DFT results

LDA run on hexagonal Y₈Pd (P-62m), -2.4% biaxial strain in (0001), no Poisson relaxation finished: density of states within about 0.2 eV of the Fermi level = 1.237 states/eV per atom
vdW-DF-cx run on BaAg2Pd (Cmcm), +1.6% biaxial strain in the (100) plane, other dimensions held finished: density of states within about 0.2 eV of the Fermi level = 0.364 states/eV per atom
r²SCAN run on monoclinic MoWCoAl₆ (P2) finished: density of states within about 0.2 eV of the Fermi level = 0.496 states/eV per atom
HSE06 run on GeSeTe, freestanding sheet, both in-plane lattice constants changed by +0.5% finished: density of states within about 0.2 eV of the Fermi level = 0.319 states/eV per atom, energy relative to the unstrained cell = 0.003 meV/atom, mean in-plane stress, positive in tension = 0.129 N/m
vdW-DF-cx run on rhombohedral TaS₂ (R-3m), at 2 GPa finished: density of states within about 0.2 eV of the Fermi level = 0.479 states/eV per atom, mean Fermi velocity = 5.450 10⁵ m/s
BEEF-vdW run on orthorhombic Al₄NP₂Sb (Amm2), sheared by +1.5% between the [010] and [001] axes finished: density of states within about 0.2 eV of the Fermi level = 0.148 states/eV per atom, energy relative to the unstrained cell = 0.805 meV/atom, shear stress = 0.858 GPa
r²SCAN run on tetragonal CaScSb₂ (I4/mmm) finished: density of states within about 0.2 eV of the Fermi level = 0.716 states/eV per atom
HSE06 run on tetragonal Ba₂CuO₂F₂ (I4/mmm), at 2 GPa finished: density of states within about 0.2 eV of the Fermi level = 0.078 states/eV per atom
r2SCAN+rVV10 run on monoclinic TiMoSe₄ (P2/m) finished: density of states within about 0.2 eV of the Fermi level = 0.578 states/eV per atom
LDA run on monoclinic HfTa₃Si₂Ge₂ (Pm) finished: density of states within about 0.2 eV of the Fermi level = 0.549 states/eV per atom
LDA run on Sc4O (Cmce) finished: density of states within about 0.2 eV of the Fermi level = 1.682 states/eV per atom
HSE06 run on LaRuSi2 (Cmcm) finished: density of states within about 0.2 eV of the Fermi level = 0.324 states/eV per atom, shear modulus (Hill average) = 79.62 GPa, Young's modulus (Hill average) = 195.8 GPa, Poisson's ratio (Hill average) = 0.230, longitudinal speed of sound in a polycrystal = 5.914 km/s, transverse speed of sound in a polycrystal = 3.504 km/s